Simulation summary

With transition-state theory on HSE06-D3(BJ)//r²SCAN+rVV10, we obtain for the reaction BH2* + H* → BH* + H2(g) (elimination from an adsorbed fragment; the group's H leaves with the other site's H) at two neighbouring atoms of a step's edge (Si-BH2 and Si-H) on otherwise H-covered Si(001)-2×1 with unrebonded SB steps (4.73 nm² cell) (remark: not checked against measurements; a spin crossing wasn't calculated) a log10 of the rate constant of crossing the barrier in s⁻¹ (400 °C) of -5.8, a log10 of the rate constant of crossing the barrier in s⁻¹ (600 °C) of -1.5, a log10 of the rate constant of crossing the barrier in s⁻¹ (800 °C) of 1.3 and a log10 of the rate constant of crossing the barrier in s⁻¹ (1000 °C) of 3.2.

With transition-state theory on r²SCAN+rVV10, we obtain for the reaction CH3* + H* → CH4(g) (recombinative desorption) at two neighbouring top atoms (Ge-CH3 and Sn-H) on otherwise hydrogen-terminated Ge(111) surface (surface cell area 1.25 nm²) (remark: this method missed its lab check on barriers) a log10 of the rate constant of crossing the barrier in s⁻¹ (300 °C) of -6.3, a log10 of the rate constant of crossing the barrier in s⁻¹ (400 °C) of -3.4 and a log10 of the rate constant of crossing the barrier in s⁻¹ (500 °C) of -1.2.